* NaMgScGe2Se6 [P312]: r²SCAN+rVV10 magnetic moment 0.00 μB per atom
* VRh2 [Immm]: r2SCAN magnetic moment 0.00 μB per atom